Simulation summary

Formula	Symmetry	System	Theory	Energy of substitution [eV]
Hf₃Ge₂	No. 127	ruthenium on the hafnium site (6-fold site), substituted fraction x = 1/18	r²SCAN+D3(BJ)-ATM	1.71
sodalite-type Ca₄Al₆O₁₃	-	antimony on the calcium site, substituted fraction x = 1/8	DFT (PBEsol)	6.17